DFT results

Calculations on low-temperature phase manganese bismuthide in P6<sub>3</sub>/mmc with r2SCAN meta-GGA yield a density of 9.01 g cm⁻³, a signed distance to the hull of all other phases (positive above) of -45 meV atom⁻¹, a cohesive energy (E<sub>coh</sub>) of 2.80 eV atom⁻¹ and a Fermi-level density of states of 0.38 per eV per atom. As measured, it has a density of 9040 kg/m³ (NiAs type).